| Compound | Symmetry | Functional | Calculated E$_{g}$ [eV] |
|---|---|---|---|
| MgReB4 | Pbam | r2SCAN | 0.00 |
| cubic TiCo$_{2}$Be | Fm-3m, cubic | r2SCAN | 0.00 |
| monoclinic Ta$_{35}$AgTe$_{5}$Se$_{5}$ | P2, monoclinic | r²SCAN+rVV10 | 0.00 |
| LiBa2Th2ONF8 | I-4m2 | HSE06 | 4.93 |
| orthorhombic La$_{3}$Bi$_{5}$O$_{8}$I$_{4}$Cl$_{4}$ | Pmm2, orthorhombic | r²SCAN+rVV10 | 1.88 |
| monoclinic AlTe | C2/m, monoclinic | r²SCAN+rVV10 | 1.78 |
| SrLaMgAsO6 | R3 | HSE06 | 5.15 |
| monoclinic AgPSF$_{2}$ | P2$_{1}$/c, monoclinic | r2SCAN | 3.21 |
| monoclinic Mg$_{4}$Zn$_{7}$O$_{11}$ | Cc, monoclinic | HSE06 | 3.41 |
| monoclinic Li$_{2}$In$_{2}$TeSe$_{3}$ | Pm, monoclinic | HSE06 with spin-orbit coupling | 0.51 |
| tetragonal Pb$_{8}$Te | I4/mmm, tetragonal | r²SCAN+rVV10 | 0.00 |
| SrMgHgAs2 | P3m1 | r2SCAN | 0.00 |